Al₆C₃N₂ in R-3m, Co_Al center, site 6c at 0 0 0.31 by r²SCAN with HSE06 band edges (remark: further charges may be stable) → N_unpaired (q = -2) 2
YTbRb₂O₄ in P-3m1, Mg_Y center by r²SCAN with HSE06 band edges → N_unpaired (q = +1) 0.00, N_unpaired (q = 0) 1, N_unpaired (q = -1) 0.00
pyrite-type MgSe₂, S_Se center by r²SCAN with HSE06 band edges → N_unpaired (q = 0) 0.00, N_unpaired (q = -1) 1, N_unpaired (q = -2) 0.00
LiVO₅Te in P2₁2₁2₁, Mo_V center by r²SCAN with HSE06 band edges (remark: further charges may be stable) → N_unpaired (q = +1) 0.00, N_unpaired (q = 0) 1
CdHgMg₂S₄ in I-42m, V_Mg center by r²SCAN with HSE06 band edges (remark: further charges may be stable) → N_unpaired (q = +4) 0.00, N_unpaired (q = +3) 1, N_unpaired (q = +2) 0.00, N_unpaired (q = 0) 0.00, N_unpaired (q = -1) 1, N_unpaired (q = -2) 0.00
Cu3TaTe4 in P-43m, Sb on Te's site by r²SCAN+rVV10 with HSE06 band edges → N_unpaired (q = 0) 1, N_unpaired (q = -1) 0.00
Cd₇HgTe₈ in F-43m, Te_Cd center, site 24g at 0.0 0.25 0.25 by r²SCAN+rVV10 with HSE06 band edges (remark: further charges may be stable) → N_unpaired (q = +2) 0.00, N_unpaired (q = +1) 1, N_unpaired (q = 0) 0.00
ScAsS₃ in Pnma, Ni_Sc center by r²SCAN+rVV10 with HSE06 band edges → N_unpaired (q = +1) 0.00, N_unpaired (q = 0) 1, N_unpaired (q = -1) 2
Au₂ZnF₈ in P2₁/c, Fᵢ center by r²SCAN with HSE06 band edges → N_unpaired (q = +1) 0.00, N_unpaired (q = 0) 1, N_unpaired (q = -1) 0.00
W₂La₂O₉ in P-1, V_W center, site 2i at 0.22 0.94 0.27 by r²SCAN with HSE06 band edges → N_unpaired (q = +1) 1, N_unpaired (q = -1) 1, N_unpaired (q = -2) 2, N_unpaired (q = -3) 1, N_unpaired (q = -4) 0.00, N_unpaired (q = -6) 0.00
2H delafossite CuYO₂, Hᵢ center by r²SCAN with HSE06 band edges → N_unpaired (q = +1) 0.00, N_unpaired (q = 0) 1, N_unpaired (q = -1) 0.00
Sr2CaWO6 in P21/c, O vacancy, site 4e at 0.27 0.73 0.45 by r²SCAN with HSE06 band edges (remark: further charges may be stable) → N_unpaired (q = +2) 0.00, N_unpaired (q = +1) 1, N_unpaired (q = 0) 0.00
lithium hexafluoroantimonate(V) in R-3, S_F center by r²SCAN with HSE06 band edges (remark: further charges may be stable) → N_unpaired (q = +3) 0.00, N_unpaired (q = +2) 1, N_unpaired (q = +1) 0.00, N_unpaired (q = 0) 1, N_unpaired (q = -1) 0.00
strontium nitride fluoride in Fd-3m, Nᵢ center by r²SCAN with HSE06 band edges → N_unpaired (q = +1) 0.00, N_unpaired (q = 0) 1, N_unpaired (q = -1) 0.00, N_unpaired (q = -3) 0.00
SrCuSeF in P4/nmm, Mg on Cu's site by r²SCAN with HSE06 band edges → N_unpaired (q = +1) 0.00, N_unpaired (q = 0) 1, N_unpaired (q = -1) 0.00
ZnCdMg₂O₄ in I-42m, Li_Mg center by r²SCAN with HSE06 band edges (remark: further charges may be stable) → N_unpaired (q = 0) 1, N_unpaired (q = -1) 0.00